Simulation summary

TiAlN2 (I41/amd), P migration by the interstitial mechanism, at rest P takes a site of N and pushes that atom out
functional: RPBE on rescaled r2SCAN geometries
remark: not checked against measurements; the small cell strains the interstitial, raising its energy; the small cell strains the saddle, raising its energy
activation barrier for 3D migration neglecting zero-point vibrational energy: 2.09 eV
migration energy Em for three-dimensional diffusion including r2SCAN ZPE: 2.08 eV

VSi2 (P6222), C migration by the interstitial mechanism
functional: RPBE on rescaled r2SCAN geometries
remark: not checked against measurements; reaching this path from the most stable site may cost more
activation barrier for 3D migration neglecting zero-point vibrational energy: 1.15 eV
migration energy Em for three-dimensional diffusion including r2SCAN ZPE: 1.13 eV

ZrN (Fm-3m), Br migration by the interstitial mechanism, at rest Br takes a site of N and pushes that atom out
functional: RPBE on rescaled r2SCAN geometries
remark: not checked against measurements; the small cell strains the interstitial, raising its energy; the small cell strains the saddle, raising its energy
activation barrier for 3D migration neglecting zero-point vibrational energy: 2.47 eV
migration energy Em for three-dimensional diffusion including r2SCAN ZPE: 2.46 eV